| Crystal | Functional | Remark | Work of adhesion W_adh for rigid separation [J m-2] | Interfacial spacing [Å] | Work function Φ of the contact [eV] | Shift of the vacuum level caused by the 2D overlayer [eV] |
|---|---|---|---|---|---|---|
| Ru (0001)/1L-arsenene | r2SCAN+rVV10 | the sheet didn't stay whole | 2.05 | 2.28 | 5.15 | -0.559 |
| W (110)/1L-PdSe2 | r2SCAN+rVV10 | the sheet didn't stay whole | 4.96 | 2.04 | 5.03 | 0.302 |
| TiS2/1L-arsenene | r2SCAN+rVV10 | - | 0.251 | 3.34 | 5.99 | -0.440 |
| monolayer α-In2Se3 (octahedral In down) on Pt(100) | r2SCAN+rVV10 | the sheet didn't stay whole | 2.91 | 2.04 | 5.80 | -0.751 |